monoclinic ZrO2 [P21/c, No. 14], N–Ta defect pair (N_O–Ta_Zr), charge -1, spin 1/2, on the O site with 4 Zr at a mean 2.21 Å, about C1 symmetry, nucleus: Zr with 7 O at 2.05 to 2.29 Å, 3.48 Å from the atom with the most spin
functional: HSE06 hybrid DFT
remark: hardly checked against measurements for such a metal; the isotropic part lacks core polarization
axial ⁹¹Zr hyperfine coupling b (A∥ = a + 2b): 0.54 MHz

HfZrO4 [Pc], C on O's site next to Y on Zr's site, polar orthorhombic phase, Hf and Zr in alternate (001) planes, charge +2, spin 1/2, on the O site with 2 Hf and 2 Zr at a mean 2.19 Å, about C1 symmetry, nucleus: Zr with 6 O at 2.06 to 2.19 Å and 1 C at 2.34 Å, 2.34 Å from the atom with the most spin
functional: HSE06 hybrid DFT
remark: the isotropic part lacks core polarization
axial ⁹¹Zr hyperfine coupling b (A∥ = a + 2b): -5.26 MHz